A Si dangling bond (backed by three Si, a model of the Pb1 centre) with P in place of the Si near the interface of Si4O5N2 on (001)-oriented Si (distance from interface 2 into the Si: 1.1 Å) was studied in hybrid DFT (HSE06) (remark: one site in one model; this method missed its lab check), where its isotropic P-31 hyperfine parameter of the atom with the largest spin population, charge +1 equals 122.4 MHz.